Calculated properties

1. non-crystalline InGaZnO$_{4}$, In atom (neighbours O at 2.10, 2.12, 2.15, 2.23, 2.30 and 2.32 Å; nearest metal In at 2.96 Å; 5.15 Å from the defect) at an O vacancy (charge +1; the missing O was bonded to 1 In, 1 Ga and 2 Zn; nearest metals Ga at 1.9 Å, Zn at 2.2 Å, Zn at 2.3 Å, In at 2.4 Å and Zn at 3.3 Å): r2SCAN (remark: a learned potential made the glass; it may ionize in a larger cell; this form is never the stable one in HSE06) atomic s spin population ρ$_{s}$ in the PAW sphere 0.004 electrons, on-site p spin magnetisation within the PAW radius 0.002 electrons, d-orbital spin population in the atom's PAW sphere 0.001 electrons